Calculated properties

V4Cr2S9 (C2/c, no. 15) by r2SCAN meta-GGA → resistivity times mean free path along worst axis 150 ×10⁻¹⁶ Ω m², spin polarisation of current 100 %
ZrAu2Rb2Te4 (C222, no. 21) by r²SCAN+rVV10 → energy above hull 3 meV/atom, cohesive energy 3.67 eV/atom, density 6.49 g/cm³, formation energy with spin-orbit coupling -0.853 eV/atom
ZrMgSb2 (Imm2, no. 44) by r²SCAN+rVV10 → states at the Fermi level 0.22 per eV per atom
Fe3(PO4)2·8H2O (C2/m) by r²SCAN+U+rVV10 → elastic constant (C11) 100 GPa, elastic constant (C12) 25.4 GPa, elastic constant (C13) 48.9 GPa, elastic constant (C22) 57.0 GPa, elastic constant (C23) 32.4 GPa, elastic constant (C33) 115 GPa
LuTe3 (Cmcm, no. 63) by r²SCAN+rVV10 → interband ε2 (3 eV) 6.7, interband ε2 (5 eV) 12
Am2O6S (C2/c, no. 15) by r2SCAN meta-GGA → electrons per atom (filled shells, O 2p) 4.8, band centre from the Fermi level (filled shells, O 2p) -4.95 eV
Au2Pd3Ca (P6/mmm, no. 191) by r2SCAN meta-GGA → reflectance (450 nm) 54 %, reflectance (550 nm) 60 %, reflectance (633 nm) 62 %, reflectance (650 nm) 62 %
gamma-CuMoO4 (P-1) by r2SCAN meta-GGA → bulk modulus 93 GPa [experiment: CuMoO4 (γ, P-1): bulk modulus = 68 GPa (powder, third-order Birch-Murnaghan fit, B0' = 3.1, high-pressure XRD)]
SnMn4Te8 (R-3m, no. 166) by r²SCAN+rVV10 → log moment slope with log volume 0.35, hydrostatic bulk modulus 28.2 GPa
MgPtIn2 (Cmcm) by r2SCAN meta-GGA → width of hyperbolic range 0.00 eV, mean interband ε2 from 800 to 2500 nm 30
NbEuBa2O6 (C2/c, no. 15) by r2SCAN meta-GGA → net magnetic moment 0.60 μB per atom
PtY6Ge2Se3 (C2/m, no. 12) by r²SCAN+rVV10 → nearest neighbours (Y–Pt) 2.84 Å, nearest neighbours (Y–Ge) 2.85 Å, nearest neighbours (Y–Se) 2.94 Å
Ti8C3Sb2N3 (P-3m1, no. 164) by r2SCAN meta-GGA → absorption of a small sphere in water (400 to 700 nm) 19 μm²/μm³, absorption of a small sphere in water (700 to 1350 nm) 4.3 μm²/μm³
PtPd3Ca2Si4 (P-4m2, no. 115) by r2SCAN meta-GGA → resistivity times mean free path along worst axis 30.4 ×10⁻¹⁶ Ω m²
LaAgAl3 (I4mm) by r2SCAN meta-GGA → states at the Fermi level per eV per atom of its element (La 5d) 0.48, states at the Fermi level per eV per atom of its element (La 4f) 0.053, states at the Fermi level per eV per atom of its element (Ag 4d) 0.037, states at the Fermi level per eV per atom of its element (Al 3p) 0.18
Sillén-type BiBaO2Br (Cmcm, no. 63) by r2SCAN meta-GGA → field gradient Vzz (Br) -0.54 ×10²¹ V/m², field gradient's asymmetry (Br) 0.24, quadrupole coupling size (Br) 4.04 MHz, highest NQR line (Br) 2.04 MHz